Calculated properties

gaseous Pd(CO)3, name: tricarbonylpalladium by binary-encounter-Bethe (BEB) theory on G0W0 levels//ωB97X-D3(BJ) (remark: not checked against measurements) => electron-impact ionisation rate coefficient for Maxwellian electrons at kT = 2 eV 4.9e-16 m³/s, electron-impact ionisation rate coefficient for Maxwellian electrons at kT = 3 eV 3.4e-15 m³/s, electron-impact ionisation rate coefficient for Maxwellian electrons at kT = 5 eV 2e-14 m³/s, electron-impact ionisation rate coefficient for Maxwellian electrons at kT = 10 eV 9.9e-14 m³/s
gaseous Ru(C2Me2)(CO)4, name: (2-butyne)tetracarbonylruthenium by binary-encounter-Bethe (BEB) theory on G0W0 levels//ωB97X-D3(BJ) (remark: not checked against measurements) => electron-impact ionisation rate coefficient for Maxwellian electrons at kT = 2 eV 1.1e-15 m³/s, electron-impact ionisation rate coefficient for Maxwellian electrons at kT = 3 eV 7e-15 m³/s, electron-impact ionisation rate coefficient for Maxwellian electrons at kT = 5 eV 3.9e-14 m³/s, electron-impact ionisation rate coefficient for Maxwellian electrons at kT = 10 eV 1.9e-13 m³/s
gaseous Al(NEtMe)2, name: bis(ethylmethylamido)aluminium by binary-encounter-Bethe (BEB) theory on G0W0 levels//ωB97X-D3(BJ) (remark: not checked against measurements) => electron-impact ionisation rate coefficient for Maxwellian electrons at kT = 2 eV 1.2e-15 m³/s, electron-impact ionisation rate coefficient for Maxwellian electrons at kT = 3 eV 7.5e-15 m³/s, electron-impact ionisation rate coefficient for Maxwellian electrons at kT = 5 eV 4.2e-14 m³/s, electron-impact ionisation rate coefficient for Maxwellian electrons at kT = 10 eV 2e-13 m³/s
gaseous GeOBr, name: bromooxogermanium by binary-encounter-Bethe (BEB) theory on G0W0 levels//ωB97X-D3(BJ) (remark: not checked against measurements) => electron-impact ionisation rate coefficient for Maxwellian electrons at kT = 2 eV 2.2e-16 m³/s, electron-impact ionisation rate coefficient for Maxwellian electrons at kT = 3 eV 2e-15 m³/s, electron-impact ionisation rate coefficient for Maxwellian electrons at kT = 5 eV 1.3e-14 m³/s, electron-impact ionisation rate coefficient for Maxwellian electrons at kT = 10 eV 6.6e-14 m³/s
gaseous AlMe2(NCO), name: (isocyanato)dimethylaluminium by binary-encounter-Bethe (BEB) theory on G0W0 levels//ωB97X-D3(BJ) (remark: not checked against measurements) => electron-impact ionisation rate coefficient for Maxwellian electrons at kT = 2 eV 2.3e-16 m³/s, electron-impact ionisation rate coefficient for Maxwellian electrons at kT = 3 eV 2.2e-15 m³/s, electron-impact ionisation rate coefficient for Maxwellian electrons at kT = 5 eV 1.6e-14 m³/s, electron-impact ionisation rate coefficient for Maxwellian electrons at kT = 10 eV 9.1e-14 m³/s
gaseous HfF4, name: hafnium tetrafluoride by binary-encounter-Bethe (BEB) theory on G0W0 levels//ωB97X-D3(BJ) (remark: not checked against measurements) => electron-impact ionisation rate coefficient for Maxwellian electrons at kT = 2 eV 1.9e-17 m³/s, electron-impact ionisation rate coefficient for Maxwellian electrons at kT = 3 eV 3.6e-16 m³/s, electron-impact ionisation rate coefficient for Maxwellian electrons at kT = 5 eV 4.3e-15 m³/s, electron-impact ionisation rate coefficient for Maxwellian electrons at kT = 10 eV 3.4e-14 m³/s
gaseous Al(O)Me, name: methyloxoaluminium by binary-encounter-Bethe (BEB) theory on G0W0 levels//ωB97X-D3(BJ) (remark: not checked against measurements) => electron-impact ionisation rate coefficient for Maxwellian electrons at kT = 2 eV 2.9e-16 m³/s, electron-impact ionisation rate coefficient for Maxwellian electrons at kT = 3 eV 2.2e-15 m³/s, electron-impact ionisation rate coefficient for Maxwellian electrons at kT = 5 eV 1.3e-14 m³/s, electron-impact ionisation rate coefficient for Maxwellian electrons at kT = 10 eV 6.2e-14 m³/s
gaseous CrO, name: chromium monoxide by binary-encounter-Bethe (BEB) theory on G0W0 levels//ωB97X-D3(BJ) (remark: not checked against measurements) => electron-impact ionisation rate coefficient for Maxwellian electrons at kT = 2 eV 3.7e-16 m³/s, electron-impact ionisation rate coefficient for Maxwellian electrons at kT = 3 eV 2.3e-15 m³/s, electron-impact ionisation rate coefficient for Maxwellian electrons at kT = 5 eV 1.2e-14 m³/s, electron-impact ionisation rate coefficient for Maxwellian electrons at kT = 10 eV 4.9e-14 m³/s
gaseous WEtF5, name: ethylpentafluorotungsten by binary-encounter-Bethe (BEB) theory on G0W0 levels//ωB97X-D3(BJ) (remark: not checked against measurements) => electron-impact ionisation rate coefficient for Maxwellian electrons at kT = 2 eV 9e-17 m³/s, electron-impact ionisation rate coefficient for Maxwellian electrons at kT = 3 eV 1.1e-15 m³/s, electron-impact ionisation rate coefficient for Maxwellian electrons at kT = 5 eV 1.1e-14 m³/s, electron-impact ionisation rate coefficient for Maxwellian electrons at kT = 10 eV 7.6e-14 m³/s
gaseous Ru(PhEt)(dmbd), name: (2,3-dimethylbutadiene)(ethylbenzene)ruthenium by binary-encounter-Bethe (BEB) theory on G0W0 levels//ωB97X-D3(BJ) (remark: not checked against measurements) => electron-impact ionisation rate coefficient for Maxwellian electrons at kT = 2 eV 3.1e-15 m³/s, electron-impact ionisation rate coefficient for Maxwellian electrons at kT = 3 eV 1.7e-14 m³/s, electron-impact ionisation rate coefficient for Maxwellian electrons at kT = 5 eV 8.2e-14 m³/s, electron-impact ionisation rate coefficient for Maxwellian electrons at kT = 10 eV 3.6e-13 m³/s
gaseous AlHCl2, name: dichlorohydridoaluminium by binary-encounter-Bethe (BEB) theory on G0W0 levels//ωB97X-D3(BJ) (remark: not checked against measurements) => electron-impact ionisation rate coefficient for Maxwellian electrons at kT = 2 eV 1.5e-16 m³/s, electron-impact ionisation rate coefficient for Maxwellian electrons at kT = 3 eV 1.6e-15 m³/s, electron-impact ionisation rate coefficient for Maxwellian electrons at kT = 5 eV 1.3e-14 m³/s, electron-impact ionisation rate coefficient for Maxwellian electrons at kT = 10 eV 7e-14 m³/s
gaseous InH2(NEt2), name: (diethylamido)dihydridoindium by binary-encounter-Bethe (BEB) theory on G0W0 levels//ωB97X-D3(BJ) (remark: not checked against measurements) => electron-impact ionisation rate coefficient for Maxwellian electrons at kT = 2 eV 6.7e-16 m³/s, electron-impact ionisation rate coefficient for Maxwellian electrons at kT = 3 eV 4.7e-15 m³/s, electron-impact ionisation rate coefficient for Maxwellian electrons at kT = 5 eV 2.8e-14 m³/s, electron-impact ionisation rate coefficient for Maxwellian electrons at kT = 10 eV 1.4e-13 m³/s
gaseous MgFCl, name: chlorofluoromagnesium by binary-encounter-Bethe (BEB) theory on G0W0 levels//ωB97X-D3(BJ) (remark: not checked against measurements) => electron-impact ionisation rate coefficient for Maxwellian electrons at kT = 2 eV 1.1e-16 m³/s, electron-impact ionisation rate coefficient for Maxwellian electrons at kT = 3 eV 1.2e-15 m³/s, electron-impact ionisation rate coefficient for Maxwellian electrons at kT = 5 eV 8.7e-15 m³/s, electron-impact ionisation rate coefficient for Maxwellian electrons at kT = 10 eV 4.8e-14 m³/s
gaseous i-C3F7CN, name: heptafluoroisobutyronitrile by binary-encounter-Bethe (BEB) theory on G0W0 levels//ωB97X-D3(BJ) (remark: not checked against measurements) => electron-impact ionisation rate coefficient for Maxwellian electrons at kT = 2 eV 3.3e-17 m³/s, electron-impact ionisation rate coefficient for Maxwellian electrons at kT = 3 eV 5.6e-16 m³/s, electron-impact ionisation rate coefficient for Maxwellian electrons at kT = 5 eV 6.7e-15 m³/s, electron-impact ionisation rate coefficient for Maxwellian electrons at kT = 10 eV 5.7e-14 m³/s
gaseous Ti(OH)4, name: tetrahydroxotitanium by binary-encounter-Bethe (BEB) theory on G0W0 levels//ωB97X-D3(BJ) (remark: not checked against measurements) => electron-impact ionisation rate coefficient for Maxwellian electrons at kT = 2 eV 1.6e-16 m³/s, electron-impact ionisation rate coefficient for Maxwellian electrons at kT = 3 eV 1.6e-15 m³/s, electron-impact ionisation rate coefficient for Maxwellian electrons at kT = 5 eV 1.2e-14 m³/s, electron-impact ionisation rate coefficient for Maxwellian electrons at kT = 10 eV 7.1e-14 m³/s
gaseous PF3, name: phosphorus trifluoride by binary-encounter-Bethe (BEB) theory on G0W0 levels//ωB97X-D3(BJ) (remark: not checked against measurements) => electron-impact ionisation rate coefficient for Maxwellian electrons at kT = 2 eV 2.8e-17 m³/s, electron-impact ionisation rate coefficient for Maxwellian electrons at kT = 3 eV 3.5e-16 m³/s, electron-impact ionisation rate coefficient for Maxwellian electrons at kT = 5 eV 3.5e-15 m³/s, electron-impact ionisation rate coefficient for Maxwellian electrons at kT = 10 eV 2.6e-14 m³/s